DFT results

| Crystal | Space group | System | Functional | Remark | Theoretical band-gap energy [eV] |
|---|---|---|---|---|---|
| CoKSe₂ | R3̄m, no. 166 | - | DD-RSH-CAM | - | 2.01 |
| ordered SiS₀.₅Te₁.₅ | Cm, no. 8 | - | HSE12s | - | 1.34 |
| CaScTaCu2 | I-4m2 | - | DFT (PBEsol) | - | 0.00 |
| Al₈P₄As₃Sb | P3m1, no. 156 | -1.5% uniaxial strain along [11-20] | HLE17 | - | 1.09 |
| Sr2TeCl2 | P-3m1 | - | HSEsol | - | 3.78 |
| GaLaSi | C2/m, no. 12 | - | vdW-DF-cx | - | 0.00 |
| Ag₅Nb | P4/mmm, no. 123 | - | HSE06 hybrid DFT | - | 0.00 |
| Mn₄Fe | I4/m, no. 87 | at 12 GPa | HSE06 hybrid DFT | doubtful: the run may have ended in a false, metastable or unconverged electronic or spin state | 0.00 |